otherwise H-covered Si(001)-2×1, reaction Si4H10(g) → Si2H5* + Si2H5* (dissociative adsorption) at the two atoms of one dimer (bare Si and bare Si), 2.36 nm² cell; transition-state theory on r2SCAN+rVV10 (remark: this method missed its lab check on barriers; a lower path may exist); log k (base 10, s⁻¹) referenced to the adsorbed state, T = 800 °C: 10.7; log k (base 10, s⁻¹) referenced to the adsorbed state, T = 1000 °C: 11.1
silanol-terminated SiO<sub>2</sub>(101) in the α-cristobalite structure, α<sub>OH</sub> = 4.9 OH/nm² (single silanols only), reaction O-WCl4* + BH3 → O-WHCl3* + BH2Cl (ligand swap with a co-reactant; following O-H* + WCl5 → O-WCl4* + HCl; the grafted W is bonded to one O and one OH of the surface), 1.63 nm² supercell; transition-state theory on HSE06-D3(BJ)//r2SCAN+rVV10 (remark: not checked against measurements; a lower path may exist; the products lie above the transition state); log k (base 10, s⁻¹) referenced to the adsorbed state, T = 100 °C: 4.9; log k (base 10, s⁻¹) referenced to the adsorbed state, T = 200 °C: 6.9; log k (base 10, s⁻¹) referenced to the adsorbed state, T = 300 °C: 8.3; log k (base 10, s⁻¹) referenced to the adsorbed state, T = 400 °C: 9.2
clean InP (111)A substrate with the (2×2) surface structure, reaction AsH2C(CH3)3(g) → AsHC(CH3)3* + H* (dissociative adsorption; AsHC(CH3)3 goes to the In atom and H to the P atom) at two bonded surface atoms (bare In and bare P), 1.80 nm² supercell; transition-state theory on ωB97M-V//r2SCAN+rVV10 (remark: r2SCAN+rVV10 missed its lab check on barriers); log k (base 10, s⁻¹) referenced to the adsorbed state, T = 400 °C: 3.8; log k (base 10, s⁻¹) referenced to the adsorbed state, T = 550 °C: 5.4; log k (base 10, s⁻¹) referenced to the adsorbed state, T = 700 °C: 6.6
β-Si<sub>3</sub>N<sub>4</sub>(0001) with surface group densities of 6.0 nm⁻² for OH and 6.0 nm⁻² for NH, etch step (*N)2(*NH)SiF + HF(g) + HF(g) → (*N)2SiF2···*NH2 + HF(g) (HF adding across the Si-N back bond (to *NH), with a second HF as the proton's relay), cell area 1.50 nm²; transition-state theory on r2SCAN+rVV10 (remark: this method missed its lab check on barriers; a higher saddle may lie on the way; the products lie above the transition state; the surface is metastable, as it has a lower form); decadic logarithm of the barrier-crossing rate constant in s⁻¹ from the adsorbed state at 25 °C: -1.1; decadic logarithm of the barrier-crossing rate constant in s⁻¹ from the adsorbed state at 250 °C: 4.4
ZnO(10-10) (wurtzite, P6_3mc, bare surface), ligand transfer O* + GeF4 → O-GeF3* + F*, which hands F to a top Zn atom (originally bonded to 3 O), 1.34 nm² supercell; transition-state theory on HSE06-D3(BJ)//r2SCAN+rVV10 (remark: not checked against measurements; a higher saddle may lie on the way; the saddle covers only a later part of the step); common logarithm of the elementary-step rate constant in s⁻¹ at 150 °C, referenced to the adsorbed state: 1.7; common logarithm of the elementary-step rate constant in s⁻¹ at 250 °C, referenced to the adsorbed state: 3.7; common logarithm of the elementary-step rate constant in s⁻¹ at 350 °C, referenced to the adsorbed state: 5.0
bare HfO<sub>2</sub>(-111) in the monoclinic phase, reaction N2H4 → NHNH2* + H* (dissociative adsorption), cell area 1.31 nm²; transition-state theory on RPBE//r2SCAN+rVV10 (remark: r2SCAN+rVV10 missed its lab check on barriers; a higher saddle may lie on the way); decadic logarithm of the unimolecular rate constant (s⁻¹) for reaction of the adsorbed complex at 100 °C: 3.7; decadic logarithm of the unimolecular rate constant (s⁻¹) for reaction of the adsorbed complex at 200 °C: 5.7; decadic logarithm of the unimolecular rate constant (s⁻¹) for reaction of the adsorbed complex at 300 °C: 7.0; decadic logarithm of the unimolecular rate constant (s⁻¹) for reaction of the adsorbed complex at 400 °C: 7.9
Si<sub>0.5</sub>Ge<sub>0.5</sub>(100)-(2×1), with one Cl on each dimer atom, etch step (*Ge)SiCl3 + Cl(g) → *Ge• + SiCl4(g) (Cl• breaking the last Si-Ge back bond, from the Si side; once the site has reacted with 2 Cl2), at a site where one Si atom starts bonded to Cl at 2.07, Cl at 2.07, Cl at 2.09, Cl at 2.68, Ge at 2.55 Å, 1.22 nm² cell; transition-state theory on rev-vdW-DF2//r2SCAN+rVV10 (remark: r2SCAN+rVV10 missed its lab check on barriers; includes the strain of a crowded layer; one random arrangement of the alloy; semilocal DFT tends to lower or remove radicals' barriers); common logarithm of the elementary-step rate constant in s⁻¹ at 25 °C, referenced to the adsorbed state: 6.8; common logarithm of the elementary-step rate constant in s⁻¹ at 250 °C, referenced to the adsorbed state: 9.2; common logarithm of the elementary-step rate constant in s⁻¹ at 600 °C, referenced to the adsorbed state: 10.5
adsorbate-free m-ZrO<sub>2</sub>(-111), ligand transfer O* + TiF4 → O-TiF3* + F*, which hands F to a top Zr atom (originally bonded to 6 O), 1.33 nm² supercell; transition-state theory on rev-vdW-DF2//r2SCAN+rVV10 (remark: not checked against measurements); common logarithm of the elementary-step rate constant in s⁻¹ at 150 °C, referenced to the adsorbed state: 10.8; common logarithm of the elementary-step rate constant in s⁻¹ at 250 °C, referenced to the adsorbed state: 11.4; common logarithm of the elementary-step rate constant in s⁻¹ at 350 °C, referenced to the adsorbed state: 11.7